First-principles data

At the r2SCAN level, SrB2F8 [C2/m, No. 12] shows an electron mass (at 8° from c) of 0.64 m_e, an electron mass (along b) of 0.83 m_e and an electron mass (at 8° from the normal to the bc plane) of 0.86 m_e.